Computed values

C₁₃H₁₈N₄O₂S [P1̄, #2] | r²SCAN+rVV10 | mean Bader charge on carbon atoms: 0.33 e | mean Bader charge on hydrogen atoms: 0.14 e | mean Bader charge on oxygen atoms: -1.19 e | mean Bader charge on nitrogen atoms: -1.08 e | mean Bader charge on sulfur atoms: -0.10 e
Pd₄PtZn₃ [Pmmm, #47] | r2SCAN meta-GGA | mean Bader charge on palladium atoms: -0.29 e | mean Bader charge on platinum atoms: -0.45 e | mean Bader charge on zinc atoms: 0.54 e
LaNi₂Ga₅ [Immm, #71] | r2SCAN meta-GGA | mean Bader charge on lanthanum atoms: 1.52 e | mean Bader charge on nickel atoms: -0.70 e | mean Bader charge on gallium atoms: -0.02 e
Y₂Ag₃AuAl₄ [P4̄m2, #115] | r2SCAN meta-GGA | mean Bader charge on yttrium atoms: 1.72 e | mean Bader charge on silver atoms: -2.05 e | mean Bader charge on gold atoms: -2.11 e | mean Bader charge on aluminum atoms: 1.20 e